r2SCAN run on Cd₂Zn₄S₃Se₃ [No. 8] finished: mean distance from Se to its 4 nearest neighbours = 2.520 Å
PBEsol run on ordered ZnSe₀.₅S₀.₅ [No. 8] finished: mean distance from Se to its 4 nearest neighbours = 2.424 Å, mean distance from S to its 4 nearest neighbours = 2.341 Å